First-principles data

Compound & Space group & Case & Theory & Result \\
\hline
bixbyite In₂O₃ & Ia3̄ & magnesium replacing indium adjacent to an oxygen vacancy defect, charge +1, on the In site with 6 O at 2.13 to 2.23 Å, atom: Mg with 5 O at 2.01 to 2.13 Å, part of the defect & DFT (r2SCAN) & Bader charge of Mg (ground state) 1.68 e \\
beta-Si₃N₄ & P6₃/m & phosphorus replacing nitrogen, 0 charge state, slightly distorted from Cs to C1 symmetry & HSE06 at r2SCAN's lattice & mean distance from P to 3 Si neighbours (for the defect's P) 2.100 Å \\
conversion of surface-bound SiCl₃N(C(CH₃)(NCH(CH₃)₂))(CH(CH₃)₂) to surface-bound SiCl₂N(C(CH₃)(NCH(CH₃)₂))(CH(CH₃)₂) plus one chlorine adatom on the cobalt/silicon-terminated (100) face of CoSi & - & - & rev-vdW-DF2 & Si-Cl distance in the transition state (breaking bond) 2.19 Å; magnitude of the transition state's imaginary frequency (rigid slab) 116 cm-1; net Bader charge on the adsorbate in the transition state -0.21 e; zero-point correction to the forward barrier -0.02 eV \\
gas-phase reaction CH3C(O)OH + Si(CH3)(OSiH3)3 → CH4 + Si(OSiH3)3(OC(O)(CH3)) & - & second reactant: a molecular model of a methyl; surface modeled: a low-k organosilicate & ωB97X-D3(BJ) & H-C distance (new bond in the first product) 1.10 Å; H-C Mayer bond order (new bond in the first product) 1.00; Si-O distance (new bond in the second product) 1.68 Å; Si-O Mayer bond order (new bond in the second product) 1.11; Hirshfeld charge on the Si at the reaction site in the second product 0.62 e \\